| Compound | Case | Theory | Remark | C_Q(⁶⁷Zn) [MHz] |
|---|---|---|---|---|
| amorphous InGaZnO4 of low density (5.53 g/cm³) | Zn atom (bonded to 4 O; 3.66 Å from the defect) at interstitial H (charge -1; as H on metal; nearest metals In at 1.9 Å, In at 2.3 Å, Ga at 3.2 Å, In at 3.2 Å and In at 3.3 Å) | HSE06 on r2SCAN geometries | such values missed their lab check; a learned potential made the glass; usually not the lowest form at this charge | 14.2 |